Within PET-OMat-S+D3(BJ) (machine-learned potential), LuNiP (F-43m) is found to have a mean atomic volume of 16 Å3/atom.
ZrSiC2 (P63mc) was studied in PBE0@PBE, where its theoretical bandgap equals 2.2 eV.
a (11$\bar{2}$0)-oriented PtNiAl$_{3}$ surface (#156) (4.1 Å slab) was studied in PBE, where its work function equals 4.7 eV.
A neutral Pd antisite on the Fe site (next to 4 Co, 4 Fe, 2 Ni and 2 Pd) in Fe$_{6}$Co$_{3}$PdNi$_{2}$ (#65) (cell size N$_{atoms}$ = 24) was studied in PBEsol, where its mean outward relaxation of the nearest neighbours around the defect equals 0.030 Å and its largest displacement of a host atom equals 0.082 Å.
scandium aluminate (#161) was studied in PBE (remark: doubtful), where its CBM effective mass equals 2.84 m_e.
A sheet of MoO2 was studied in HSE06, where its E$_{vac}$ − E$_{CBM}$ equals 5.8 eV.
Within PBE, Zr replacing Nb in Li$_{2}$BiNbO$_{6}$ (#148) (1 in every 4 substituted) is found to have a unit-cell parameter a of 5.292 Å, a unit-cell edge length c of 14.54 Å, an average nearest-neighbor distance at the 6-coordinate dopant site of 2.089 Å and a relative change in volume per atom of 1.376 %.
The (11-20) surface of AlBN2 (P3m1) (4.3 Å film) was studied in r2SCAN, where its ionization energy equals 5.1 eV.